Simulation summary

lead sesquioxide (Pb$_2$O$_3$) in #14 / r2SCAN+rVV10 / density 10.01 g/cc / signed distance to the hull of all other phases (positive above) -5 meV/atom / E$_{coh}$ 4.10 eV per atom [experiment: density 10.05 g/cm³ (monoclinic)]
(ClOF$_2$)(AsF$_6$) in #33 / r2SCAN+rVV10 / density 3.18 g/cc / signed distance to the hull of all other phases (positive above) -30 meV/atom / E$_{coh}$ 2.88 eV per atom
α-aluminum oxyhydroxide / r2SCAN+rVV10 / density 3.41 g/cc / signed distance to the hull of all other phases (positive above) -22 meV/atom / E$_{coh}$ 5.49 eV per atom [experiment: density 3.44 g/cm³ (diaspore, single crystal)]
LiInO2 in I41/amd / r²SCAN / density 5.86 g/cc / signed distance to the hull of all other phases (positive above) -42 meV/atom / E$_{coh}$ 4.36 eV per atom
Fe$_3$Co$_4$Ga in #123 / r²SCAN / density 8.59 g/cc / signed distance to the hull of all other phases (positive above) 0 meV/atom / E$_{coh}$ 4.70 eV per atom / total DOS at the Fermi energy 0.17 per eV per atom
BaZrTe$_3$ in #62 / r2SCAN+rVV10 / density 6.06 g/cc / signed distance to the hull of all other phases (positive above) -2 meV/atom / E$_{coh}$ 4.63 eV per atom
ZrTi$_2$Ga$_4$ in #139 / r²SCAN / density 6.68 g/cc / signed distance to the hull of all other phases (positive above) -6 meV/atom / E$_{coh}$ 4.36 eV per atom / total DOS at the Fermi energy 0.62 per eV per atom
Al$_5$C$_3$N in #186 / r²SCAN / density 3.02 g/cc / signed distance to the hull of all other phases (positive above) 55 meV/atom / E$_{coh}$ 5.54 eV per atom [experiment: density 3.039 g/cm³ (X-ray density, X-ray diffraction)]
Mn13Fe2 in P-1 / r²SCAN / density 6.48 g/cc / signed distance to the hull of all other phases (positive above) 40 meV/atom / E$_{coh}$ 3.38 eV per atom / total DOS at the Fermi energy 0.56 per eV per atom
strontium magnesium fluoride (SrMgF$_4$) in #36 / r²SCAN / density 3.92 g/cc / signed distance to the hull of all other phases (positive above) 18 meV/atom / E$_{coh}$ 5.19 eV per atom [experiment: SrMgF4 (Cmcm): density 3.9 g/cm³ (X-ray density, X-ray powder diffraction)]
HfWO4 in C2/m / r²SCAN / density 10.30 g/cc / signed distance to the hull of all other phases (positive above) 140 meV/atom / E$_{coh}$ 7.11 eV per atom
Zr3SnO8 in P1 / r²SCAN / density 6.07 g/cc / signed distance to the hull of all other phases (positive above) 33 meV/atom / E$_{coh}$ 6.83 eV per atom